Calculated properties

compound	system	theory	remark	stable charge state for EF from EV to EC in Si0.75Ge0.25 [e]
SiO2 on Si0.75Ge0.25(001) coherently strained to Si	Si dangling bond (backed by two Si and one Ge, a model of the Pb1 centre) with added NH2 near the interface, in the Si0.75Ge0.25, 1.0 Å away from interface 1	HISS	one site in one model; shallow levels aren't counted; a lower structure may be missing; the passivant also bonds to other atoms; its depth differs with its charge	0.00
As_Si with additional H near the interface of HfO2/SiO2 on strained Si0.75Ge0.25(001) (strained to Si)	distance into Si0.75Ge0.25 from interface 1: 3.1 Å (upper (001) face of Si0.75Ge0.25, SiO2 overlayer)	r2SCAN	one site in one model; shallow levels aren't counted; the passivant doesn't stay bonded at the defect	0.00